First-principles data

According to r²SCAN with HSE06 band edges, a Gd-for-Pd substitution in orthorhombic CuPdSbS<sub>3</sub> (space group P2<sub>1</sub>2<sub>1</sub>2<sub>1</sub>) (under the most favorable growth conditions for the defect) (remark: further charges may be stable) has a defect formation energy with E<sub>F</sub> halfway between the VBM and CBM of 1.88 eV.

At the r²SCAN with HSE06 band edges level, a Rh-for-Zr substitution in t-ZrO<sub>2</sub> (under the most favorable growth conditions for the defect) (remark: further charges may be stable) shows a defect formation energy with E<sub>F</sub> halfway between the VBM and CBM of 1.82 eV.

According to r²SCAN with HSE06 band edges, Se on P's site in PtSi3P2 (space group P1) (site 1a at 0.44 0.68 0.33, in the growth that favours it most) (remark: further charges may be stable) has a defect formation energy with E<sub>F</sub> halfway between the VBM and CBM of 0.62 eV.

At the r²SCAN+rVV10 with HSE06 band edges level, N on Te's site in AgMg2AlTe4 (space group I-42m) (in the growth that favours it most) shows a defect formation energy with E<sub>F</sub> halfway between the VBM and CBM of 2.90 eV.